DFT results

TaMoN2 in P-6m2 by r2SCAN meta-GGA => shear modulus 196 GPa, Young's modulus 498 GPa
LuZn2Al2 in Cmmm, no. 65 by r2SCAN meta-GGA => shear modulus 58 GPa, Young's modulus 143 GPa